Calculated properties

Li2SnO3 (lithium stannate) (No. 36), (100)-oriented surface, t_film = 10.1 Å; optB88-vdW; ionization energy 6.44 eV